Benchmark for Fe3Si2O8 (P21/c)

Density
- calculated, r²SCANh: 4.13 g/cm³
- calculated, DFT (r2SCAN): 4.14 g/cm³
- calculated, hybrid DFT (HSE06): 4.09 g/cm³
- calculated, r²SCAN+U: 4.08 g/cm³
- expt.: 4.09 g/cm³ (laihunite)
- expt.: 4.11 g/cm³ (laihunite, calculated from X-ray cell)
- expt.: 3.967 g/cm³ (laihunite, directly measured, natural mineral)

Néel temperature
- calculated, r²SCAN+U: 128 K
- expt.: 160 K (laihunite, M2 sheets; M1 iron orders only below 80 K)